We ran r2SCAN on a (311) slab of L12 TiPt$_{3}$ (7.1 Å slab) and found that its DOS near E$_{F}$ (about ±0.2 eV) is 0.642 states/eV per atom.

We ran HISS on the (110) surface of SrY4In5 (P4/mmm) (10.6 Å film) and found that its DOS near E$_{F}$ (about ±0.2 eV) is 0.485 states/eV per atom.